First-principles data

Sr2ZnO3 (#71) by r2SCAN => 11 component of the elastic stiffness tensor in Voigt notation 155 GPa, 12 component of the elastic stiffness tensor in Voigt notation 48.6 GPa, 13 component of the elastic stiffness tensor in Voigt notation 42.1 GPa, 22 component of the elastic stiffness tensor in Voigt notation 177 GPa, 23 component of the elastic stiffness tensor in Voigt notation 118 GPa, 33 component of the elastic stiffness tensor in Voigt notation 203 GPa
ScIrAl (#62) by r2SCAN => 11 component of the elastic stiffness tensor in Voigt notation 190 GPa, 12 component of the elastic stiffness tensor in Voigt notation 115 GPa, 13 component of the elastic stiffness tensor in Voigt notation 102 GPa, 22 component of the elastic stiffness tensor in Voigt notation 195 GPa, 23 component of the elastic stiffness tensor in Voigt notation 142 GPa, 33 component of the elastic stiffness tensor in Voigt notation 215 GPa
LaCoIrP2 (#119) by r2SCAN => 11 component of the elastic stiffness tensor in Voigt notation 196 GPa, 12 component of the elastic stiffness tensor in Voigt notation 62.8 GPa, 13 component of the elastic stiffness tensor in Voigt notation 102 GPa, 33 component of the elastic stiffness tensor in Voigt notation 153 GPa, 44 component of the elastic stiffness tensor in Voigt notation 29.9 GPa, 66 component of the elastic stiffness tensor in Voigt notation 87.5 GPa
ScTaPt2Sn2 (#31) by r2SCAN => 44 component of the elastic stiffness tensor in Voigt notation 78.1 GPa, 55 component of the elastic stiffness tensor in Voigt notation 77.8 GPa, 66 component of the elastic stiffness tensor in Voigt notation 55.9 GPa
Cu2FeGeSe4 (I-42m) by r2SCAN => 11 component of the elastic stiffness tensor in Voigt notation 91.5 GPa, 12 component of the elastic stiffness tensor in Voigt notation 60.7 GPa, 13 component of the elastic stiffness tensor in Voigt notation 55.0 GPa, 33 component of the elastic stiffness tensor in Voigt notation 89.5 GPa, 44 component of the elastic stiffness tensor in Voigt notation 37.3 GPa, 66 component of the elastic stiffness tensor in Voigt notation 42.2 GPa
B2 MnHg by r2SCAN => 11 component of the elastic stiffness tensor in Voigt notation 79.6 GPa, 12 component of the elastic stiffness tensor in Voigt notation 79.6 GPa, 44 component of the elastic stiffness tensor in Voigt notation 51.4 GPa
BaCuInF7 (#15) by r2SCAN => 46 component of the elastic stiffness tensor in Voigt notation -3.2 GPa
Ti5N2 (#15) by r2SCAN => 11 component of the elastic stiffness tensor in Voigt notation 331 GPa, 12 component of the elastic stiffness tensor in Voigt notation 113 GPa, 13 component of the elastic stiffness tensor in Voigt notation 94.8 GPa, 22 component of the elastic stiffness tensor in Voigt notation 284 GPa, 23 component of the elastic stiffness tensor in Voigt notation 165 GPa, 33 component of the elastic stiffness tensor in Voigt notation 292 GPa
α-PdBi2 by r2SCAN => 46 component of the elastic stiffness tensor in Voigt notation -3.0 GPa
MoRhSi (#62) by r2SCAN => 11 component of the elastic stiffness tensor in Voigt notation 340 GPa, 12 component of the elastic stiffness tensor in Voigt notation 209 GPa, 13 component of the elastic stiffness tensor in Voigt notation 164 GPa, 22 component of the elastic stiffness tensor in Voigt notation 362 GPa, 23 component of the elastic stiffness tensor in Voigt notation 176 GPa, 33 component of the elastic stiffness tensor in Voigt notation 451 GPa
CsHgAlF6 (#74) by r2SCAN => 44 component of the elastic stiffness tensor in Voigt notation 27.0 GPa, 55 component of the elastic stiffness tensor in Voigt notation 13.5 GPa, 66 component of the elastic stiffness tensor in Voigt notation 18.9 GPa
Mg13Al14 (#229) by r2SCAN => 11 component of the elastic stiffness tensor in Voigt notation 55.0 GPa, 12 component of the elastic stiffness tensor in Voigt notation 55.1 GPa, 44 component of the elastic stiffness tensor in Voigt notation 48.0 GPa
Mn2PdN (R-3m) by r2SCAN => 11 component of the elastic stiffness tensor in Voigt notation 231 GPa, 12 component of the elastic stiffness tensor in Voigt notation 73.7 GPa, 13 component of the elastic stiffness tensor in Voigt notation 96.9 GPa, 33 component of the elastic stiffness tensor in Voigt notation 283 GPa, 44 component of the elastic stiffness tensor in Voigt notation 68.3 GPa, 14 component of the elastic stiffness tensor in Voigt notation 23.2 GPa
BaSn2O3 (Cmcm) by r2SCAN => 11 component of the elastic stiffness tensor in Voigt notation 82.4 GPa, 12 component of the elastic stiffness tensor in Voigt notation 19.3 GPa, 13 component of the elastic stiffness tensor in Voigt notation 44.3 GPa, 22 component of the elastic stiffness tensor in Voigt notation 80.7 GPa, 23 component of the elastic stiffness tensor in Voigt notation 16.9 GPa, 33 component of the elastic stiffness tensor in Voigt notation 87.0 GPa
LaYFe2Ge4 (#6) by r2SCAN => 44 component of the elastic stiffness tensor in Voigt notation 47.2 GPa, 55 component of the elastic stiffness tensor in Voigt notation 49.7 GPa, 66 component of the elastic stiffness tensor in Voigt notation 34.5 GPa, 15 component of the elastic stiffness tensor in Voigt notation -7.2 GPa, 25 component of the elastic stiffness tensor in Voigt notation 9.1 GPa, 35 component of the elastic stiffness tensor in Voigt notation -14.8 GPa
copper selenophosphate (#121) by r2SCAN => 11 component of the elastic stiffness tensor in Voigt notation 98.5 GPa, 12 component of the elastic stiffness tensor in Voigt notation 57.6 GPa, 13 component of the elastic stiffness tensor in Voigt notation 60.9 GPa, 33 component of the elastic stiffness tensor in Voigt notation 94.9 GPa, 44 component of the elastic stiffness tensor in Voigt notation 42.3 GPa, 66 component of the elastic stiffness tensor in Voigt notation 40.7 GPa
Y2IrAuGa4 (#38) by r2SCAN => 11 component of the elastic stiffness tensor in Voigt notation 153 GPa, 12 component of the elastic stiffness tensor in Voigt notation 110 GPa, 13 component of the elastic stiffness tensor in Voigt notation 49.6 GPa, 22 component of the elastic stiffness tensor in Voigt notation 196 GPa, 23 component of the elastic stiffness tensor in Voigt notation 81.4 GPa, 33 component of the elastic stiffness tensor in Voigt notation 195 GPa
TiTaO4 (Pc) by r2SCAN+U => 11 component of the elastic stiffness tensor in Voigt notation 287 GPa, 12 component of the elastic stiffness tensor in Voigt notation 174 GPa, 13 component of the elastic stiffness tensor in Voigt notation 159 GPa, 22 component of the elastic stiffness tensor in Voigt notation 311 GPa, 23 component of the elastic stiffness tensor in Voigt notation 140 GPa, 33 component of the elastic stiffness tensor in Voigt notation 319 GPa
LaBi3Ni4O12 (#1) by r2SCAN+U => 44 component of the elastic stiffness tensor in Voigt notation 74.4 GPa, 55 component of the elastic stiffness tensor in Voigt notation 66.8 GPa, 66 component of the elastic stiffness tensor in Voigt notation 64.4 GPa, 14 component of the elastic stiffness tensor in Voigt notation 5.9 GPa, 15 component of the elastic stiffness tensor in Voigt notation -1.6 GPa, 16 component of the elastic stiffness tensor in Voigt notation 36.3 GPa
PtC8H12S4 (#2) by r2SCAN+rVV10 => 11 component of the elastic stiffness tensor in Voigt notation 20.5 GPa, 12 component of the elastic stiffness tensor in Voigt notation 5.4 GPa, 13 component of the elastic stiffness tensor in Voigt notation 4.9 GPa, 22 component of the elastic stiffness tensor in Voigt notation 27.2 GPa, 23 component of the elastic stiffness tensor in Voigt notation 14.2 GPa, 33 component of the elastic stiffness tensor in Voigt notation 18.4 GPa
AgZn3 (#63) by r2SCAN => 44 component of the elastic stiffness tensor in Voigt notation 48.7 GPa, 55 component of the elastic stiffness tensor in Voigt notation 52.3 GPa, 66 component of the elastic stiffness tensor in Voigt notation 32.9 GPa
Na3ErCl6 (#14) by r2SCAN+rVV10 => 46 component of the elastic stiffness tensor in Voigt notation -0.2 GPa
HoPtSi (#62) by r2SCAN => 44 component of the elastic stiffness tensor in Voigt notation 93.1 GPa, 55 component of the elastic stiffness tensor in Voigt notation 75.5 GPa, 66 component of the elastic stiffness tensor in Voigt notation 55.5 GPa
C14H14MnN2O5S2 (#15) by r2SCAN+rVV10 => 11 component of the elastic stiffness tensor in Voigt notation 38.5 GPa, 12 component of the elastic stiffness tensor in Voigt notation 9.5 GPa, 13 component of the elastic stiffness tensor in Voigt notation 17.1 GPa, 22 component of the elastic stiffness tensor in Voigt notation 33.5 GPa, 23 component of the elastic stiffness tensor in Voigt notation 12.5 GPa, 33 component of the elastic stiffness tensor in Voigt notation 22.3 GPa